{"compound": "(010) Hg₂Zn₃Se₃Te₂ surface", "space_group": "Cm", "system": "8.5 Å thick", "method": "r2SCAN", "electron affinity (EA) [eV]": 4.1}
{"compound": "(112̄0) Ca₂AsI surface", "space_group": "R3̄m", "system": "4.3 Å thick", "method": "r2SCAN+rVV10", "electron affinity (EA) [eV]": 2.3}
{"compound": "(001) YAgSe₂ surface", "space_group": "P2₁2₁2₁", "system": "13.6 Å thick", "method": "HSE03", "electron affinity (EA) [eV]": 4.3}
{"compound": "Hf₅S₈Se₂", "system": "two-dimensional crystal", "method": "HSE06", "electron affinity (EA) [eV]": 4.9}
{"compound": "Sn₂SSe₃", "space_group": "P2/m", "system": "two-dimensional crystal, 1-layer slab", "method": "LDA", "remark": "doubtful", "electron affinity (EA) [eV]": 5.6}
{"compound": "RbLiTeCl6", "space_group": "P312", "system": "(11-20) surface, 9.9 Å film", "method": "rev-vdW-DF2", "electron affinity (EA) [eV]": 4.7}
{"compound": "(010) B₃PAsSb surface", "space_group": "Cm", "system": "3.4 Å thick", "method": "PBEsol", "electron affinity (EA) [eV]": 4.3}
{"compound": "LaLuO3", "space_group": "P3m1", "system": "(11-20) surface, 7.5 Å film", "method": "r2SCAN", "electron affinity (EA) [eV]": 1.0}
{"compound": "(010) Ag₃MnF₇ surface", "space_group": "Cm", "system": "3.5 Å thick", "method": "HSE03", "remark": "doubtful: this k-mesh is coarse for a metal", "electron affinity (EA) [eV]": 4.6}
{"compound": "MnCO3", "space_group": "P2/c", "system": "(001) surface, 11.6 Å film", "method": "vdW-DF-C09", "remark": "not the ground state", "electron affinity (EA) [eV]": 3.4}
{"compound": "Pd₂SeS₃", "space_group": "Pc", "system": "two-dimensional crystal, 2-layer-thick film", "method": "HISS", "electron affinity (EA) [eV]": 4.3}
{"compound": "Cu2HgGeS2Te2", "space_group": "Fmm2", "system": "(110) surface, 14.5 Å film", "method": "SG4", "remark": "doubtful: the cells may differ in a second way, such as a distortion that only some of them made, so their differences needn't come from the stated change", "electron affinity (EA) [eV]": 4.8}
{"compound": "(112̄0) Pb₃SnO₆ surface", "space_group": "R3̄", "system": "11.9 Å thick", "method": "PBEsol", "remark": "doubtful: this method may have relaxed the cell to another structure than the given one", "electron affinity (EA) [eV]": 4.7}
{"compound": "(101̄1) delta-phase Y₄Zr₃O₁₂ surface", "system": "9.6 Å thick", "method": "HSE06", "electron affinity (EA) [eV]": 1.2}
{"compound": "(001) SrMgGe surface", "space_group": "Pnma", "system": "16.9 Å thick", "method": "r2SCAN", "electron affinity (EA) [eV]": 2.1}
{"compound": "(010) InBiS₂ surface", "space_group": "C2/m", "system": "3.7 Å thick", "method": "r2SCAN+SOC", "electron affinity (EA) [eV]": 4.6}
{"compound": "(010) Ba₂HgO₂Br₂ surface", "space_group": "C2/m", "system": "4.2 Å thick", "method": "r2SCAN+D4", "electron affinity (EA) [eV]": 2.2}
{"compound": "Ca₂MnI₆", "space_group": "R3̄", "system": "two-dimensional crystal, 1-layer slab", "method": "HSE06", "electron affinity (EA) [eV]": 2.8}
{"compound": "(010) Cs₂CaCd₂S₄ surface", "space_group": "C2/m", "system": "6.3 Å thick", "method": "MS1", "remark": "doubtful: the cell's symmetry or starting geometry may have kept it from a lower structure", "electron affinity (EA) [eV]": 2.2}
{"compound": "(010) Ti₃Pt₂NiGe₃ surface", "space_group": "Imm2", "system": "12.3 Å thick", "method": "PBEsol", "electron affinity (EA) [eV]": 4.3}
{"compound": "SnWMoS6", "space_group": "Cm", "system": "sheet, 2 layers", "method": "rev-vdW-DF2", "electron affinity (EA) [eV]": 5.1}
{"compound": "WMoS₃Se", "space_group": "C2/m", "system": "two-dimensional crystal, 1-layer slab", "method": "LDA", "remark": "doubtful", "electron affinity (EA) [eV]": 4.2}
{"compound": "(110) Fr₃IrF₆ surface", "space_group": "Fm3̄m", "system": "13.6 Å thick", "method": "r2SCAN+D3(BJ)", "remark": "doubtful: the cells may differ in a second way, such as a distortion that only some of them made, so their differences needn't come from the stated change", "electron affinity (EA) [eV]": 1.3}
{"compound": "WSSe", "space_group": "Pnma", "system": "two-dimensional crystal, 1-layer slab", "method": "LDA", "electron affinity (EA) [eV]": 3.9}
{"compound": "(112̄0) SrAg₂SeTe surface", "space_group": "P3m1", "system": "9.0 Å thick", "method": "HSE06", "electron affinity (EA) [eV]": 3.1}
{"compound": "BaSrW2O8", "space_group": "I-4m2", "system": "(100) surface, 11.8 Å film", "method": "vdW-DF3-opt1", "electron affinity (EA) [eV]": 2.9}
{"compound": "(010) CuNbO₃ surface", "space_group": "P1̄", "system": "4.5 Å thick", "method": "HSE06", "electron affinity (EA) [eV]": 4.0}
{"compound": "AgZnGaTe3", "space_group": "Cm", "system": "(010) surface, 4.3 Å film", "method": "HSE06", "electron affinity (EA) [eV]": 3.1}
{"compound": "(010) K₂VCl₃F surface", "space_group": "Immm", "system": "7.3 Å thick", "method": "LDA+U", "remark": "not the ground state", "electron affinity (EA) [eV]": 2.0}
{"compound": "CuInSTe", "space_group": "Cc", "system": "(010) surface, 8.2 Å film", "method": "HSE06", "electron affinity (EA) [eV]": 3.8}
{"compound": "(001) GeSi₃ surface", "space_group": "Pmmn", "system": "H-capped slab of thickness 21.9 Å", "method": "EV93", "electron affinity (EA) [eV]": 3.4}
{"compound": "(100) Mg₂Cd₃Te₅ surface", "space_group": "C2", "system": "15.3 Å thick", "method": "HSE06", "electron affinity (EA) [eV]": 4.0}